DFT-PBEsol run on nickel (Ni) in Fm-3m, Cd impurity on the (111) surface, Cd adatom bound to the {100}-microfaceted (A) step of unreconstructed (557), terrace width 12.0 Å, Cd spacing 7.3 Å along the step finished: Cd magnetic moment = 0.0 μB